Simulation summary

Calculations on the reaction OH* + HexSH → C6H13S* + H2O (HexSH = hexanethiol) on non-crystalline SiO$_{2}$ with 4.1 surface OH groups per square nanometer (1.45 nm² cell, gas at 10 Pa) with transition-state theory on ωB97M-V//r²SCAN+rVV10 (remark: r2SCAN+rVV10 missed its lab check on sticking probabilities; one patch of a glass that a learned potential made; the slab has a lower form) yield an activation energy of the reaction from the adsorbed state, from the local Arrhenius slope at 250 °C of 1.65 eV, a log10 of the rate constant from the adsorbed state in s⁻¹ at 250 °C of -3.6, a log10(k_−1/s⁻¹) for the reverse step at 250 °C of 4.7 and a decadic logarithm of the reaction probability per incident molecule at 250 °C of -12.5.